Computed values

| compound | symmetry | system | theory | GH [GPa] | modulus of elasticity (Hill average) [GPa] | Hill-averaged Poisson ratio | speed of sound (longitudinal, polycrystalline) [km s⁻¹] | transverse acoustic velocity vT in polycrystalline form [km s⁻¹] | Debye temperature ΘD from the average sound velocity [K] |
|---|---|---|---|---|---|---|---|---|---|
| RuBi2 | Pnnm | with the lattice vectors of RuSb2 | PET-MAD-S 1.6 (machine-learned potential) | 77.28 | 202.6 | 0.310 | 4.593 | 2.408 | 288.1 |